Calculated properties

compound; space group; method; remark; mixing energy relative to NiSn₄ and NiPb₄ in the I4/mmm structure [meV per atom]
NiSn₃Pb; C222₁; GGA-PBEsol; doubtful: the cell and its end members may not have kept one structure; 9.041